Task: estimate the BLYP result for monoclinic BiCaIn₄Sb [Cm, monoclinic] (remark: doubtful: it includes the strain energy of another functional's geometry).
Answer: alloy formation enthalpy from the C2/m parent compounds CaIn₄Bi₂ and CaIn₄Sb₂ 5.543 meV/atom